Calculated properties

Q: What does transition-state theory on rev-vdW-DF2//r²SCAN+rVV10 give for tris(dimethylamino)silane adsorbed on a full inhibitor layer of butanethiol (bound by BuSH → C4H9* + S* + ½ H2; 2.7 per nm²), less one molecule per cell, on bare W(110) (1.48 nm² cell) (remark: not checked against measurements; with estimated vibrations)?
A: The Arrhenius parameter E_a of molecular desorption at 250 °C is 0.71 eV, the decadic logarithm of the molecular desorption rate constant in s⁻¹ at 150 °C is 9.8, the decadic logarithm of the molecular desorption rate constant in s⁻¹ at 250 °C is 11.5 and the decadic logarithm of the molecular desorption rate constant in s⁻¹ at 350 °C is 12.6.

Q: What does transition-state theory on r²SCAN+rVV10 give for (tert-butyl)phosphine adsorbed on methyl-terminated amorphous SiO₂ with residual OH (2.8 Si-CH₃ and 1.4 OH per nm²), a model of SiOCH (1.45 nm² cell) (remark: not checked against measurements; one patch of a glass that a learned potential made; the slab may have a lower form)?
A: The Arrhenius parameter E_a of molecular desorption at 250 °C is 0.54 eV, the log10 of the prefactor of molecular desorption in s⁻¹ at 250 °C is 16.6, the decadic logarithm of the molecular desorption rate constant in s⁻¹ at 150 °C is 10.2, the decadic logarithm of the molecular desorption rate constant in s⁻¹ at 250 °C is 11.4, the decadic logarithm of the molecular desorption rate constant in s⁻¹ at 350 °C is 12.2 and the decadic logarithm of the molecular desorption rate constant in s⁻¹ at 450 °C is 12.8.

Task: estimate the transition-state theory on rev-vdW-DF2//r²SCAN+rVV10 result for MoCl5 adsorbed on a full inhibitor layer of pinacolborane (bound by HBpin + H* → BC6H12O2* + H2; 1.7 per nm²), less one molecule per cell, on a-Si₃N₄ with an areal density of 4.3 per nm² for NH₂ and 4.3 per nm² for NH (1.16 nm² cell) (remark: not checked against measurements; one patch of a glass that a learned potential made; the slab has a lower form; with estimated vibrations).
Answer: Arrhenius parameter E_a of molecular desorption at 400 °C 1.40 eV, decadic logarithm of the molecular desorption rate constant in s⁻¹ at 250 °C 6.3, decadic logarithm of the molecular desorption rate constant in s⁻¹ at 400 °C 9.3 and decadic logarithm of the molecular desorption rate constant in s⁻¹ at 550 °C 11.2